Simulation summary

| crystal | space group | system | method | result |
|---|---|---|---|---|
| ZrMoS4 | - | 2D slab, biaxial strain ε∥ = +1.2% | DFT (PBE) | average nearest-neighbor distance 2.469 Å; vertical height h between the lowest and highest atoms 3.156 Å; distance from sulfur to the closest atom in its first coordination shell 2.445 Å; d_max from S to its first coordination shell 2.639 Å |
| HfO2 | No. 137 | [001] axis strained by +1%, remaining dimensions unchanged | DFT (PBE) | average nearest-neighbor distance 2.061 Å; distance from oxygen to the closest atom in its first coordination shell 2.061 Å; d_max from O to its first coordination shell 2.061 Å |
| NaAuO | No. 67 | keeping the InAuO lattice | DFT (PBEsol) | average nearest-neighbor distance 2.116 Å; mean distance d_avg of the 2 nearest atoms from the Na site 2.334 Å |
| TaSe2 | - | sheet, -1.5% uniaxial strain along a shortest lattice vector | DFT (PBEsol) | average nearest-neighbor distance 2.577 Å; vertical height h between the lowest and highest atoms 3.348 Å; distance from selenium to the closest atom in its first coordination shell 2.577 Å; d_max from Se to its first coordination shell 2.590 Å; transverse in-plane strain ε_trans 0.498 % |
| TiWRu2 | No. 51 | keeping the TiTaRu2 lattice | DFT (PBE) | average nearest-neighbor distance 2.632 Å; mean distance d_avg of the 14 nearest atoms from the W site 2.915 Å |
| Ni3Hg2Ga | No. 123 | [110] axis strained by +1.5%, remaining dimensions unchanged | DFT (PBE) | average nearest-neighbor distance 2.619 Å; distance from gallium to the closest atom in its first coordination shell 2.493 Å; d_max from Ga to its first coordination shell 2.519 Å |
| RuAsBr | No. 187 | keeping the MoAsBr lattice | rev-vdW-DF2 | average nearest-neighbor distance 2.586 Å; mean distance d_avg of the 6 nearest atoms from the Ru site 2.586 Å |
| SnSe | - | 2D slab | DFT (PBE) | average nearest-neighbor distance 2.740 Å; vertical height h between the lowest and highest atoms 1.560 Å; lattice parameter a 3.902 Å; mean distance d_avg of the 3 nearest atoms from the Sn site 2.740 Å |
| Ni9Al3C | No. 123 | keeping the Ni9Ga3C lattice | DFT (PBE) | average nearest-neighbor distance 2.246 Å; mean distance d_avg of the 12 nearest atoms from the Al site 2.589 Å |
| ordered Ta0.5Nb0.5N | No. 187 | strained +3.6% in shear between [1-100] and [0001] | DFT (PBEsol) | average nearest-neighbor distance 2.161 Å; distance from tantalum to the closest atom in its first coordination shell 2.156 Å; d_max from Ta to its first coordination shell 2.230 Å |
| BaHfInSi2 | No. 65 | keeping the BaHfInGe2 lattice | DFT (PBE) | average nearest-neighbor distance 2.817 Å; first-shell ⟨d⟩ at the Si site 2.732 Å |
| ordered In0.2Ga0.8As | No. 119 | under biaxial strain of -3% in the (110) plane, other dimensions fixed | DFT (PBEsol) | average nearest-neighbor distance 2.425 Å; distance from indium to the closest atom in its first coordination shell 2.550 Å; d_max from In to its first coordination shell 2.550 Å |
| ordered Sb2Te0.5Se0.5 | No. 164 | keeping the Bi4TeSe lattice | DFT (PBEsol) | average nearest-neighbor distance 2.965 Å; first-shell ⟨d⟩ at the Sb site 3.096 Å |
| ferroelectric LiNbO3 | R3c | +2.4% uniaxial strain along [11-20], other dimensions held | DFT (PBE) | average nearest-neighbor distance 1.929 Å; distance from niobium to the closest atom in its first coordination shell 1.876 Å; d_max from Nb to its first coordination shell 1.899 Å |
| CoPd3B2 | No. 42 | keeping the CoNi3B2 lattice | DFT (PBE) | average nearest-neighbor distance 2.112 Å; mean distance d_avg of the 15 nearest atoms from the Pd site 2.468 Å |
| SbTe2 | No. 164 | keeping the NiTe2 lattice | rev-vdW-DF2 | average nearest-neighbor distance 2.801 Å; mean distance d_avg of the 6 nearest atoms from the Sb site 2.801 Å |